Simulation summary

[rev-vdW-DF2] CCHCHO adsorbed on the Ir (111) facet: shortest C–Ir bond length between adsorbate and surface = 1.97 angstrom, shortest O–Ir bond length between adsorbate and surface = 2.10 angstrom, r(C–C) within the adsorbate = 1.44 angstrom, max. C-H bond length (adsorbate) = 1.10 angstrom, d_C–O of the adsorbed species = 1.26 angstrom
[HSE06-D3(BJ)//r2SCAN+rVV10] dimer-reconstructed Ge(100)-(2×1) surface with each dimer atom capped by one Cl, etch step (*Ge)GeCl3 + *Ge-Cl → *Ge-*Ge + GeCl4(g), where the two that stay were already bonded before the step (GeCl4 leaving, with a neighbour's Cl; once the site has reacted with 2 Cl2), 1.28 nm² surface cell (remark: r2SCAN+rVV10 missed its lab check on desorption; includes the strain of a crowded layer): ΔE_rxn including desorption of the products = -0.19 eV
[r2SCAN meta-GGA] polar o-ZrO2 with 6.25% of the cations replaced by Sc and 1.56% of the O sites left vacant as compensation, unstressed, disorder represented by a single Zr30Sc2O63 quasirandom cell: mean static relative permittivity at constant strain = 25.6, static dielectric tensor component ε11 at fixed strain, with 1 along the long axis a = 21.6, clamped static relative permittivity along b = 27.1, ε33^S (static, polar axis c) = 28.2
[DFT (PBEsol)] orthorhombic PdGe, r²SCAN geometry, b < a < c setting: areal ballistic conductance for transport normal to the (001) plane = 0.401 ×10¹⁵ S/m², areal ballistic conductance for transport normal to the (100) plane = 0.514 ×10¹⁵ S/m², areal ballistic conductance for transport normal to the (010) plane = 0.493 ×10¹⁵ S/m², areal ballistic conductance for transport normal to the (110) plane = 0.522 ×10¹⁵ S/m², areal ballistic conductance for transport normal to the (101) plane = 0.498 ×10¹⁵ S/m², areal ballistic conductance for transport normal to the (011) plane = 0.484 ×10¹⁵ S/m²
[rev-vdW-DF2] elementary step SiBr2Cl2* → SiBrCl2* + Br* on the Si-terminated (210) surface of TiSi (cell with b < c < a) (remark: the saddle is mainly another motion than the bond's breaking): breaking Si-Br bond distance at the TS = 2.29 angstrom, absolute value of the transition-state imaginary frequency, frozen slab = 29 cm⁻¹, Bader charge on the adsorbate in the transition state (net) = -0.14 e, zero-point vibrational energy correction to the forward reaction barrier = -0.01 eV
[r2SCAN+rVV10] tetragonal PbTiO3:Nb (Nb_Ti at a head-to-tail 90° DW, wall plane (101)), charge state +1, defect at fractional coordinates (0.5, 0.5, 0.5) of the nonpolar parent cell, one defect per 89 Å² of domain wall: minimum Nb bond length at the lowest-energy domain-wall site = 1.86 angstrom, QB(Nb), lowest-energy site at the wall = 2.83 e, shortest niobium bond in the energetically preferred domain = 1.83 angstrom, QB(Nb), lower-energy domain = 2.82 e
[r2SCAN meta-GGA] tetragonal P42/nmc Hf0.5Zr0.5O2 with Ti substituting 6.25% of the cations, epitaxial constraint: polar phase (111), biaxial strain +3%, orientation of lowest energy for this phase, 1 SQS, Hf15Zr15Ti2O64 (remark: not checked against measurements; the tetragonal cell is distorted, and is tetragonal only on average): calculated bandgap energy (counting any defect levels) = 3.70 eV
[r2SCAN+rVV10] Ru(0001) (clean surface), reaction Ru(EtCp)(NC4H4) → C11H12NRu* + H* (by C-H scission; Ru(EtCp)(NC4H4) = (ethylcyclopentadienyl)(pyrrolyl)ruthenium) at a full inhibitor layer of acetylacetone (enol) (bound by Hacac → C5H7O2* + ½ H2; 2.5 per nm²), 1.57 nm² supercell (remark: not checked against measurements; a spectator ligand has slipped on or left its metal; other bonds change too; the inhibitors move aside, over an unknown barrier): reaction energy from the separated reactants to the adsorbed products = 0.73 eV